Computed values

Task: estimate the PET-OMat-S (machine-learned potential) result for Ta$_3$V$_2$S$_8$ (tantalum vanadium sulfide) in C2/m.
Answer: maximum zone-centre vibrational frequency of the computational cell 408.9 cm^-1

Task: estimate the PET-OMat-S (machine-learned potential) result for intermetallic Ti$_3$V$_2$Mo in Cmmm (remark: not the ground state).
Answer: maximum zone-centre vibrational frequency of the computational cell 251.5 cm^-1

Q: What does SevenNet-l3i5+D3(BJ) (machine-learned potential) give for Sn$_3$Si$_2$GeN$_8$ in Cm?
A: The maximum zone-centre vibrational frequency of the computational cell is 816.0 cm^-1 and the excess enthalpy over a mechanical mixture of Imm2 Sn$_3$Ge$_3$N$_8$ and Imm2 Sn$_3$Si$_3$N$_8$ is 15.89 meV per atom.

Q: What does MACE-MPA-0+D3(BJ) (machine-learned potential) give for Mg3Zn3SeO5 in R32?
A: The maximum zone-centre vibrational frequency of the computational cell is 543.0 cm^-1.

Task: estimate the DFT (PBEsol) result for V2Co2SiGe in P-4m2.
Answer: maximum zone-centre vibrational frequency of the computational cell 397.3 cm^-1 and excess enthalpy over a mechanical mixture of F-43m VCoSi and F-43m VCoGe 0.567 meV per atom

Q: What does MACE-MPA-0 (machine-learned potential) give for SnSi$_3$O$_8$ in P3m1?
A: The maximum zone-centre vibrational frequency of the computational cell is 1193 cm^-1.

Q: What does PET-OMat-S (machine-learned potential) give for Pt$_{12}$Si$_3$Ge in P-42m?
A: The maximum zone-centre vibrational frequency of the computational cell is 399.9 cm^-1.

Task: estimate the DFT (PBEsol) result for intermetallic Y$_4$Zn$_4$AlPb in P4/m.
Answer: maximum zone-centre vibrational frequency of the computational cell 232.6 cm^-1 and excess enthalpy over a mechanical mixture of P4/mbm Y$_2$Zn$_2$Pb and P4/mbm Y$_2$Zn$_2$Al -11.54 meV per atom

Task: estimate the PET-MAD-S 1.6 (machine-learned potential) result for Fr$_2$SbAs$_2$ in C2/m.
Answer: maximum zone-centre vibrational frequency of the computational cell 261.5 cm^-1 and excess enthalpy over a mechanical mixture of Fmmm Fr$_2$Sb$_3$ and Fmmm Fr$_2$As$_3$ 12.70 meV per atom

Q: What does PET-OMat-S (machine-learned potential) give for A15 Nb$_3$Pb in Pm-3n?
A: The maximum zone-centre vibrational frequency of the computational cell is 169.6 cm^-1.

Task: estimate the DFT (PBEsol) result for Cs$_2$TaBr$_2$Cl$_2$I$_2$ in Fmmm.
Answer: maximum zone-centre vibrational frequency of the computational cell 299.6 cm^-1, excess enthalpy over a mechanical mixture of I4/mmm Cs$_2$TaCl$_4$I$_2$ and I4/mmm Cs$_2$TaBr$_4$I$_2$ 0.451 meV per atom, G$_{Hill}$ 6.29 GPa, modulus of elasticity (Hill average) 15.84 GPa, ν$_H$ 0.259 and longitudinal acoustic velocity (polycrystalline average) 2.020 km s⁻¹

Q: What does DFT (r2SCAN) give for sodium tungstate in R-3?
A: The maximum zone-centre vibrational frequency of the computational cell is 951.9 cm^-1.

Task: estimate the optB88-vdW result for TlInZrBr$_6$ (thallium indium zirconium bromide) in R3.
Answer: maximum zone-centre vibrational frequency of the computational cell 221.5 cm^-1 and excess enthalpy over a mechanical mixture of R-3 Tl$_2$ZrBr$_6$ and R-3 In$_2$ZrBr$_6$ 0.087 meV per atom

Q: What does SevenNet-0 (machine-learned potential) give for intermetallic Mo$_4$Ru$_6$CoNi in Cm?
A: The maximum zone-centre vibrational frequency of the computational cell is 280.8 cm^-1 and the excess enthalpy over a mechanical mixture of P3m1 Mo$_2$Ru$_3$Ni and P3m1 Mo$_2$Ru$_3$Co is -1.594 meV per atom.

Task: estimate the PET-OMat-S (machine-learned potential) result for Pb$_5$MgTeSe$_3$S$_2$ in I4mm.
Answer: maximum zone-centre vibrational frequency of the computational cell 270.1 cm^-1

Task: estimate the PET-OMat-S (machine-learned potential) result for Rb$_2$CuAuI$_4$Br$_2$ in Fmmm.
Answer: maximum zone-centre vibrational frequency of the computational cell 253.6 cm^-1

Q: What does PET-OMat-S (machine-learned potential) give for intermetallic TiNb$_5$Ni$_6$ in Immm?
A: The maximum zone-centre vibrational frequency of the computational cell is 294.9 cm^-1.

Q: What does PET-OMAD-S (machine-learned potential) give for Cu$_4$SiGe in Imma?
A: The maximum zone-centre vibrational frequency of the computational cell is 323.1 cm^-1 and the excess enthalpy over a mechanical mixture of P4/nmm Cu$_2$Ge and P4/nmm Cu$_2$Si is 5.512 meV per atom.

Task: estimate the PET-MAD-S 1.6 (machine-learned potential) result for TlInAl$_2$Po$_4$ in I422.
Answer: maximum zone-centre vibrational frequency of the computational cell 320.0 cm^-1

Task: estimate the PET-MAD-S 1.6+D3(BJ) (machine-learned potential) result for AuAgBaF12 in Pmm2.
Answer: maximum zone-centre vibrational frequency of the computational cell 631.2 cm^-1

Task: estimate the PET-MAD-S 1.6 (machine-learned potential) result for HfTi3Ga2Si4 in Cm.
Answer: maximum zone-centre vibrational frequency of the computational cell 488.6 cm^-1 and excess enthalpy over a mechanical mixture of Immm Hf$_2$GaSi$_2$ and Immm Ti$_2$GaSi$_2$ 8.966 meV per atom

Q: What does SevenNet-0 (machine-learned potential) give for Mn$_2$IrRh$_2$PtAlGa in I2$_1$2$_1$2$_1$?
A: The maximum zone-centre vibrational frequency of the computational cell is 261.1 cm^-1 and the excess enthalpy over a mechanical mixture of P-4m2 Mn$_2$IrRh$_2$PtAl$_2$ and P-4m2 Mn$_2$IrRh$_2$PtGa$_2$ is -1.352 meV per atom.

Task: estimate the MACE-MPA-0 (machine-learned potential) result for CaSnZnCdO4 in Pm.
Answer: maximum zone-centre vibrational frequency of the computational cell 490.4 cm^-1

Task: estimate the MACE-MPA-0+D3(BJ) (machine-learned potential) result for Ac1 I2 O4 Sr2 Y1 in Amm2, no. 38.
Answer: maximum zone-centre vibrational frequency of the computational cell 594.3 cm^-1

Task: estimate the SevenNet-l3i5 (machine-learned potential) result for intermetallic V$_2$Cu$_5$Ni in P-4m2.
Answer: maximum zone-centre vibrational frequency of the computational cell 282.9 cm^-1

Task: estimate the PET-OMAD-S+D3(BJ) (machine-learned potential) result for Cu$_3$AgCd$_2$Si$_2$S$_4$Te$_4$ in C2.
Answer: maximum zone-centre vibrational frequency of the computational cell 464.1 cm^-1 and excess enthalpy over a mechanical mixture of Fmm2 Cu$_2$CdSiS$_2$Te$_2$ and Fmm2 Ag$_2$CdSiS$_2$Te$_2$ 2.712 meV per atom

Q: What does DFT (PBEsol) give for SrCaMg$_4$As$_2$P$_2$ in Cmmm?
A: The maximum zone-centre vibrational frequency of the computational cell is 388.3 cm^-1.

Q: What does MACE-MPA-0 (machine-learned potential) give for NiPtAl$_2$O$_8$ (nickel platinum aluminum oxide) in Pmmm?
A: The maximum zone-centre vibrational frequency of the computational cell is 653.7 cm^-1.

Task: estimate the DFT (PBEsol) result for PbZn$_3$SSe$_3$ in Pmm2.
Answer: maximum zone-centre vibrational frequency of the computational cell 285.2 cm^-1

Q: What does DFT (PBEsol) give for Zn4Te3S in P-43m?
A: The maximum zone-centre vibrational frequency of the computational cell is 261.1 cm^-1 and the excess enthalpy over a mechanical mixture of F-43m ZnS and F-43m ZnTe is 42.96 meV per atom.

Task: estimate the MACE-MPA-0 (machine-learned potential) result for Pb$_4$CdTe$_2$S$_3$ in Immm.
Answer: maximum zone-centre vibrational frequency of the computational cell 251.0 cm^-1

Q: What does MACE-MPA-0 (machine-learned potential) give for V$_5$InB$_2$ (vanadium indium boride) in Immm?
A: The maximum zone-centre vibrational frequency of the computational cell is 451.4 cm^-1.